DFT results

4H-SiC, W atom occupying a Si lattice site (W_Si), 4H polytype, charge +1, spin 1/2, on the quasi-cubic site of Si, about Cs symmetry, nucleus: Si with 4 C at 1.87 to 1.90 Å, 3.14 Å from the atom with the most spin, mean of 2 alike | DD-PBE0 on HSE06 geometries | net spin within the atom's Voronoi cell: 0.009 electrons
diamond cubic Si [Fd-3m], Ge on Si's site next to a vacancy of Si, charge -1, spin 3/2, about C3v symmetry, nucleus: Si with 3 Si at 2.36 to 2.37 Å, with the most spin, mean of 3 alike | HSE06 hybrid DFT (remark: the ground state is unsure) | net spin within the atom's Voronoi cell: 0.457 electrons | integrated s spin density inside the atomic PAW sphere: 0.052 electrons | p-projected spin magnetization within the atom's PAW sphere: 0.141 electrons | atomic d spin population ρ_d (PAW sphere): 0.001 electrons
alpha-quartz SiO₂, complex of an As atom occupying a Si lattice site and a B atom occupying a Si lattice site (As_Si–B_Si), charge +1, spin 1/2, about C1 symmetry, nucleus: Si with 4 O at 1.59 to 1.70 Å, 1.7 Å from the atom with the most spin | DD-PBE0 on HSE06 geometries (remark: HSE06, which gave the structure, may spread the hole too far) | net spin within the atom's Voronoi cell: -0.004 electrons
monoclinic HfO₂, complex of a La atom occupying a Hf lattice site and a vacant O site (La_Hf–Va_O), charge 0, spin 1/2, on the O site with 3 Hf at a mean 2.08 Å, about C1 symmetry, nucleus: Hf with 7 O at 2.03 to 2.26 Å, 3.52 Å from the atom with the most spin | HSE06 hybrid DFT | net spin within the atom's Voronoi cell: 0.005 electrons | atomic d spin population ρ_d (PAW sphere): 0.003 electrons